{"formula": "SrLaAgSTe2", "sg": "Cmcm", "case": "(010) surface, 14.4 Å film", "xc": "HSE", "surface energy [J/m²]": 0.49}
{"formula": "CaZn2GaAl", "sg": "I-4m2", "case": "Zn-site Cd (Cd_Zn), sublattice concentration 1/10", "xc": "r²SCAN", "density of states within about 0.4 eV of the Fermi level [states/eV per atom]": 0.326}